Simulation summary

[GGA-PBEsol] Sr3In11 in C2/m, La substituting for Sr (12-fold site), 1 in 6: substitution energy = -0.2 eV
[PET-OMAD-S (machine-learned potential)] SnSi6Ge7 in Cm, Ge-site C (site 7 of 7), 1 of 21 replaced: substitution energy = 1.1 eV
[BEEF-vdW] calcium hexafluorotitanate (CaTiF6) in C2/m, Ca-site Sr, 1 of 4 replaced (remark: doubtful: it includes the strain energy of another functional's geometry): substitution energy = 0.0 eV
[HSE06+D3(BJ)] Mo2V2S7Se in P1, Sb substituting for S (site 1 of 7), 1 in 14: substitution energy = 1.9 eV
[r²SCAN] Zn2Sn2P3Sb in C2, Se substituting for Sb, 1 in 4: substitution energy = -0.2 eV
[r²SCAN] Ti2Ir2Co2GaAl in P-4m2, Ti-site Nb (site 1 of 2), 1 of 8 replaced: substitution energy = 1.0 eV
[GGA-PBEsol] Mg6In2N in P4/mmm, In-site Sn, 1 of 8 replaced: substitution energy = -0.3 eV
[PET-MAD-S 1.6 (machine-learned potential)] Ta5Te2, Ta-site Sb (next to 13 Ta and 1 Te) in a sheet, 1 of 20 replaced: substitution energy = 0.4 eV
[rVV10] ordered GaSe0.625S0.375 in P3m1, Ga-site Zn (site 2 of 8), 1 of 24 replaced: substitution energy = 0.4 eV
[PET-OMAD-S (machine-learned potential)] Ti2IrGe2 in C2/m, Ge-site Sb (4-fold site), 1 of 12 replaced: substitution energy = 1.2 eV
[r2SCAN+D3(BJ)] Zr2Pt2Se7Te in P3m1, Zr-site Sc (site 1 of 2), 1 of 6 replaced: substitution energy = -0.2 eV
[BEEF-vdW] delafossite CuInO2 in R-3m, Pd substituting for Cu, 1 in 7: substitution energy = 1.1 eV
[r²SCAN] MgZr3N in Cmcm, Zr-site Ta (15-fold site), 1 of 18 replaced: substitution energy = 0.9 eV
[r²SCAN] Ru2Ni5Ge2Si2 in P3m1, Ni-site Cu (next to 1 Ge, 3 Ni, 6 Ru and 4 Si), 1 of 15 replaced (remark: doubtful): substitution energy = 0.7 eV
[r²SCAN] Si2GeSn in R3m, Sb substituting for Sn (site 1 of 2), 1 in 8: substitution energy = 0.7 eV
[AM05] zinc metagermanate ilmenite, Zn-site Au, 1 of 8 replaced (remark: doubtful: it includes the strain energy of another functional's geometry): substitution energy = 5.2 eV